DFT results

DFT-PBEsol run on trigonal Ni2CoSi6 (P-3m1) finished: lattice constant a = 3.765 Å, lattice constant c = 9.329 Å, density = 5.000 g/cm³, mean distance to the nearest neighbour = 2.292 Å
DFT-PBEsol run on tetragonal MgSrSi (P4/nmm) finished: energy of formation = -0.43 eV/atom